Simulation summary

When W4ReMo3Sn4 (Amm2) is calculated with PBEsol, the volume per atom is 18.3 Å3/atom.

We ran PET-OMAD-S+D3(BJ) (machine-learned potential) on monoclinic Bi₂Te₂Se (C2/m) and found that its volume per atom is 29.8 Å3/atom.

When orthorhombic Hf₂ZrSe (Cmcm) is calculated with PBEsol, the volume per atom is 19.7 Å3/atom.

We ran r2SCAN on orthorhombic Rh₃Ni₃MnTa (Amm2) and found that its volume per atom is 13.0 Å3/atom.

We ran r2SCAN on SnSb3 (R-3m) and found that its volume per atom is 31.0 Å3/atom.

When orthorhombic Ta₂VC₂ (Immm) is calculated with PBEsol, the volume per atom is 11.8 Å3/atom.

We ran MACE-MPA-0 (machine-learned potential) on SbAsN2O2 (P1) and found that its volume per atom is 19.7 Å3/atom.

We ran SevenNet-0 (machine-learned potential) on monoclinic ordered MnCo₄Al₁.₅In₁.₅ (Pm) and found that its volume per atom is 13.0 Å3/atom.

We ran PBEsol on Hf2ZrIn4 (P4/mbm) and found that its volume per atom is 22.7 Å3/atom.

We ran r2SCAN on tetragonal InPtY₂ (P4/mmm) and found that its volume per atom is 23.9 Å3/atom.

When Mg2AgGaSe4 (I-42m) is calculated with PET-OMat-S (machine-learned potential), the volume per atom is 26.3 Å3/atom.

We ran PBEsol on tetragonal Cu₄Ag (P4/mmm) and found that its volume per atom is 12.4 Å3/atom.